compound	symmetry	case	method	ΔEf [eV]
TlSr2Cl5	P21/c	neutral Cl vacancy, Cl-rich	r2SCAN+rVV10	4.4